AsBe2P7 (space group P1, no. 1); TM; electron effective mass: 0.65 mₑ
Ca3S4Sr (space group Cmmm, no. 65); DFT-r2SCAN (remark: doubtful); electron effective mass: 0.42 mₑ